Computed values

Task: estimate the r²SCAN result for a neutral missing vanadium atom in orthorhombic IrVHf in Cmcm, #63.
Answer: ΔM<sub>tot</sub> per vacancy 0.00 μB

Task: estimate the r2SCAN+rVV10 result for monoclinic TlRb<sub>5</sub>Se<sub>4</sub> in P2<sub>1</sub>/m, #11.
Answer: average volume per atom 37 Å^3/atom

Q: What does PET-MAD, in a cluster expansion on structures that the potential relaxed and DFT didn't give for cubic AsTe in Fm-3m, #225 (remark: from a poor fit and not scaled to DFT)?
A: The proportion of anti-site defects at 1000 K (MLIP-based CE, DFT-scaled) is 50 % and the ordering energy ΔE<sub>ord</sub> (CE of a machine-learned interatomic potential, with scaling to DFT) is -9 meV/atom.

Task: estimate the r²SCAN result for Pr17Dy6LuO36 in P1.
Answer: average volume per atom 17 Å^3/atom